Computed values

tetragonal BaFPRu (P4/nmm) by PET-MAD-S 1.6 (machine-learned potential) => wavenumber of the lowest-lying optical phonon at the Brillouin zone centre (negative if imaginary) 65.63 cm-1
Mo2CrRuN4 (P-3m1) by r2SCAN => wavenumber of the lowest-lying optical phonon at the Brillouin zone centre (negative if imaginary) 79.69 cm-1
rhombohedral Ni-Cu-Sn compound NiCuSn$_{6}$ (R-3) by SevenNet-0 (machine-learned potential) => wavenumber of the lowest-lying optical phonon at the Brillouin zone centre (negative if imaginary) 33.95 cm-1
rhombohedral Sr-Ca-Pt-Al compound SrCaPtAl (R3m) by MACE-MPA-0 (machine-learned potential) => wavenumber of the lowest-lying optical phonon at the Brillouin zone centre (negative if imaginary) 80.77 cm-1